## orthorhombic Ag2GeS3 (No. 36), (1 0 0)-oriented surface
the study of adsorption in HSE06+D4 (starting from r2SCAN's structures) results
CO adsorption energy (HSE06+D4): -0.26 eV